First-principles data

Crystal & Space group & System & Functional & 3rd-order/2nd-order force ratio in percent for thermal displacements with classical statistics & Percent of heat-carrying phonon scattering due to four-phonon processes & Percentage contribution of tunneling to thermal conductivity \\
\hline
AgCuGa2O4 & P-6m2 & at 600 K & r²SCAN & 23 & 15 & 5 \\